Computed values

tetragonal Ca₂Au₃GaGe₄ in P4̄m2 by r2SCAN → ⟨ε2^inter⟩ (800–2500 nm) 26